Computed values

F1 Ni1 P1 Sn1 [P4/mmm, #123], at 8 GPa; DFT (PBE); change in volume -9.994 %
Sn1 Te4 Zn3 [P4/mmm, #123], at 1 GPa; r2SCAN meta-GGA; change in volume -1.707 %
Nb2 Ru3 Ta3 [R-3m, #166], at 12 GPa; DFT (PBE); change in volume -5.109 %
Sr2HfTiO6 [P4/mmm], at 10 GPa; DFT (PBEsol); change in volume -4.898 %